Simulation summary

loss of one Br atom from adsorbed MoO₂Br to the Mo(111) surface, leaving MoO₂* and Br* by optB88-vdW//rev-vdW-DF2 (remark: this method puts whole depositions too far uphill) => reaction energy (each species adsorbed separately) -0.21 eV
single interstitial Ru atom in a-Si₄O₅N₂, q = 0, ensemble mean over amorphous models, lowest-energy site in each by DFT-r2SCAN (remark: this method missed its lab check; a learned potential made the glass) => distance from Ru to its nearest atom 1.98 Å
(2×1) Si₀.₅Ge₀.₅(100) with one chlorine atom chemisorbed on each atom of the surface dimers, etch step (*Ge)2(*SiCl)GeCl + HCl(g) → (*Ge)2GeCl2 + *SiHCl (HCl breaking the Ge-Si dimer bond), initial d(Ge–Cl) = 2.16 Å, d(Ge–Ge) = 2.44 and 2.45 Å, d(Ge–Si) = 2.47 Å at the reacting Ge, 2.47 Å bond cleaved, 1.22 nm² supercell by HSE06-D3(BJ)//r²SCAN+rVV10 with a ωB97M-V cluster correction (remark: r2SCAN+rVV10 missed its lab check on barriers; one random arrangement of the alloy) => activation barrier (from the adsorbed state) 1.94 eV, transition-state energy (relative to the separated reactants) 1.79 eV, reverse barrier 1.76 eV, overall barrier (largest rise from any state to a later one) 1.94 eV
W4 cluster adsorbed on clean AlN(101̄0), lowest-lying isomer found, unreacted with the support by DFT-PBEsol (remark: the same calculation in r2SCAN+rVV10 missed its lab check) => binding energy per atom against isolated adatoms (positive if bound) 2.17 eV, energy to detach one atom as an isolated adatom 2.59 eV, energy per atom relative to the bulk metal 3.01 eV, binding energy per atom against free atoms (positive if bound) 6.13 eV, energy to split into adsorbed clusters of 2 and 2 atoms 2.21 eV